Compound, Case, Functional, Remark, Result
gaseous TiF2(NMe2)2, name: bis(dimethylamido)difluorotitanium, binary-encounter-Bethe (BEB) theory on G0W0 levels//ωB97X-D3(BJ), not checked against measurements, Maxwellian-averaged ionization rate coefficient at an electron temperature of 2 eV 4.9e-16 m³/s; Maxwellian-averaged ionization rate coefficient at an electron temperature of 3 eV 3.8e-15 m³/s; Maxwellian-averaged ionization rate coefficient at an electron temperature of 5 eV 2.5e-14 m³/s; Maxwellian-averaged ionization rate coefficient at an electron temperature of 10 eV 1.4e-13 m³/s
gaseous Cu(OH), name: hydroxocopper, binary-encounter-Bethe (BEB) theory on G0W0 levels//ωB97X-D3(BJ), not checked against measurements, Maxwellian-averaged ionization rate coefficient at an electron temperature of 2 eV 2e-16 m³/s; Maxwellian-averaged ionization rate coefficient at an electron temperature of 3 eV 1.5e-15 m³/s; Maxwellian-averaged ionization rate coefficient at an electron temperature of 5 eV 8.6e-15 m³/s; Maxwellian-averaged ionization rate coefficient at an electron temperature of 10 eV 4.1e-14 m³/s
gaseous ScCl2(NEtMe), name: dichloro(ethylmethylamido)scandium, binary-encounter-Bethe (BEB) theory on G0W0 levels//ωB97X-D3(BJ), not checked against measurements, Maxwellian-averaged ionization rate coefficient at an electron temperature of 2 eV 5.2e-16 m³/s; Maxwellian-averaged ionization rate coefficient at an electron temperature of 3 eV 4.4e-15 m³/s; Maxwellian-averaged ionization rate coefficient at an electron temperature of 5 eV 3e-14 m³/s; Maxwellian-averaged ionization rate coefficient at an electron temperature of 10 eV 1.5e-13 m³/s
gaseous ZrCl4(NMe3), name: tetrachloro(trimethylamine)zirconium, binary-encounter-Bethe (BEB) theory on Hartree-Fock orbitals with an ωB97M-V threshold, not checked against measurements, Maxwellian-averaged ionization rate coefficient at an electron temperature of 2 eV 3.2e-16 m³/s
gaseous ZnH(OiPr), name: hydrido(isopropoxo)zinc, binary-encounter-Bethe (BEB) theory on G0W0 levels//ωB97X-D3(BJ), not checked against measurements, Maxwellian-averaged ionization rate coefficient at an electron temperature of 2 eV 2.6e-16 m³/s; Maxwellian-averaged ionization rate coefficient at an electron temperature of 3 eV 2.3e-15 m³/s; Maxwellian-averaged ionization rate coefficient at an electron temperature of 5 eV 1.6e-14 m³/s; Maxwellian-averaged ionization rate coefficient at an electron temperature of 10 eV 8.7e-14 m³/s
gaseous ZnMe(OPh), name: methyl(phenoxo)zinc, binary-encounter-Bethe (BEB) theory on G0W0 levels//ωB97X-D3(BJ), not checked against measurements, Maxwellian-averaged ionization rate coefficient at an electron temperature of 2 eV 8.4e-16 m³/s; Maxwellian-averaged ionization rate coefficient at an electron temperature of 3 eV 5.6e-15 m³/s; Maxwellian-averaged ionization rate coefficient at an electron temperature of 5 eV 3.2e-14 m³/s; Maxwellian-averaged ionization rate coefficient at an electron temperature of 10 eV 1.5e-13 m³/s
gaseous ScCp2Br, name: bromobis(cyclopentadienyl)scandium, binary-encounter-Bethe (BEB) theory on Hartree-Fock orbitals with an ωB97M-V threshold, not checked against measurements, Maxwellian-averaged ionization rate coefficient at an electron temperature of 2 eV 1.2e-15 m³/s; Maxwellian-averaged ionization rate coefficient at an electron temperature of 3 eV 8.1e-15 m³/s; Maxwellian-averaged ionization rate coefficient at an electron temperature of 5 eV 4.6e-14 m³/s; Maxwellian-averaged ionization rate coefficient at an electron temperature of 10 eV 2.1e-13 m³/s
gaseous InCl2(AsH3), name: (arsine)dichloroindium, binary-encounter-Bethe (BEB) theory on G0W0 levels//ωB97X-D3(BJ), not checked against measurements, Maxwellian-averaged ionization rate coefficient at an electron temperature of 2 eV 6.2e-16 m³/s; Maxwellian-averaged ionization rate coefficient at an electron temperature of 3 eV 4.7e-15 m³/s; Maxwellian-averaged ionization rate coefficient at an electron temperature of 5 eV 2.8e-14 m³/s; Maxwellian-averaged ionization rate coefficient at an electron temperature of 10 eV 1.3e-13 m³/s
gaseous SbEt3, name: triethylantimony, binary-encounter-Bethe (BEB) theory on G0W0 levels//ωB97X-D3(BJ), not checked against measurements, Maxwellian-averaged ionization rate coefficient at an electron temperature of 2 eV 9.5e-16 m³/s; Maxwellian-averaged ionization rate coefficient at an electron temperature of 3 eV 6.5e-15 m³/s; Maxwellian-averaged ionization rate coefficient at an electron temperature of 5 eV 3.8e-14 m³/s; Maxwellian-averaged ionization rate coefficient at an electron temperature of 10 eV 1.8e-13 m³/s
gaseous MoO2Cl2(OH2), name: aquadichlorodioxomolybdenum, binary-encounter-Bethe (BEB) theory on G0W0 levels//ωB97X-D3(BJ), not checked against measurements, Maxwellian-averaged ionization rate coefficient at an electron temperature of 2 eV 2.1e-16 m³/s; Maxwellian-averaged ionization rate coefficient at an electron temperature of 3 eV 2.2e-15 m³/s; Maxwellian-averaged ionization rate coefficient at an electron temperature of 5 eV 1.7e-14 m³/s; Maxwellian-averaged ionization rate coefficient at an electron temperature of 10 eV 1e-13 m³/s
gaseous SnMe(vinyl), name: methyl(vinyl)tin, binary-encounter-Bethe (BEB) theory on G0W0 levels//ωB97X-D3(BJ), not checked against measurements, Maxwellian-averaged ionization rate coefficient at an electron temperature of 2 eV 8.3e-16 m³/s; Maxwellian-averaged ionization rate coefficient at an electron temperature of 3 eV 5.1e-15 m³/s; Maxwellian-averaged ionization rate coefficient at an electron temperature of 5 eV 2.6e-14 m³/s; Maxwellian-averaged ionization rate coefficient at an electron temperature of 10 eV 1.1e-13 m³/s